Calculated properties

We ran r²SCAN+rVV10 on CrMoI6 (R3, No. 146) and found that its ΔH_f is -0.5 eV/atom. When Eu3(AsO4)2 (R-3m, No. 166) is calculated with r2SCAN, the mean atomic volume is 14 Å³ per atom. When BaLaCu2O6 (P4/mmm, No. 123) is calculated with r2SCAN, the mass density is 7.06 g/cm³, the energy above the lowest-energy combination of other phases is 54 meV/atom, the cohesive energy per atom is 4.98 eV/atom and the DOS at the Fermi level is 0.26 per eV per atom. We ran r²SCAN+rVV10 on Ba3H3O (P-31m, No. 162) and found that its mass density is 4.58 g/cm³, its cohesive energy per atom is 3.51 eV/atom and its DOS at the Fermi level is 0.177 per eV per atom. We ran PBEsol against the same mixture on TmRu3B2 (P6/mmm, No. 191) (compare: mixture) and found that its formation energy with respect to competing phases (PBEsol) is 32 meV/atom. We ran r²SCAN+U on LiMgFeF6 (Cmm2, No. 35) (element: Li) and found that its mean binding energy of lithium in the compound is 6.90 eV/atom, its average open-circuit voltage (OCV) for full lithium removal is 6.90 V, its ΔV/V_0 on Li insertion (V_0 = volume of the Li-free host) is -0.9 %, its E_hull of the fully Li-depleted phase (that phase excluded from the hull) is 82 meV/atom and its mean Li extraction potential from full to zero Li content is 6.90 V. When Ca3Er4Rh2Po2 (Imm2, No. 44) is calculated with r2SCAN, the mean atomic volume is 28 Å³ per atom. When EuSiF6 (R-3m, No. 166) is calculated with HSE06, the HSE06 band gap is 4.68 eV. When Ni4BeAlSi4 (P-3m1, No. 164) is calculated with r2SCAN, the mass density is 5.36 g/cm³, the energy above the lowest-energy combination of other phases is 56 meV/atom, the cohesive energy per atom is 4.90 eV/atom and the DOS at the Fermi level is 0.22 per eV per atom. When CsPaSe3 (R-3m) is calculated with HSE06, the theoretical direct band gap is 1.59 eV. We ran r²SCAN+U on double perovskite Ba2MnWO6 (Fm-3m, No. 225) and found that its ΔH_f is -2.8 eV/atom. We ran r2SCAN on Pt2NiGe (Fmmm, No. 69) and found that its ΔH_f is -0.3 eV/atom. When BaCuSeF (P4/nmm, No. 129) is calculated with r²SCAN+rVV10, the mean atomic volume is 20 Å³ per atom. When Bi9O8Cl11 (P-1, No. 2) (NM calculation) is calculated with r²SCAN+rVV10, the modulus of rigidity is 19 GPa and the Young's modulus E is 48.4 GPa. We ran r2SCAN on Ra2GaPaO6 (Fm-3m, No. 225) and found that its mass density is 9.30 g/cm³ and its cohesive energy per atom is 6.03 eV/atom. When CuO (P42/m, No. 84) is calculated with r²SCAN+rVV10, the net spin moment is 0.2 μ_B/atom.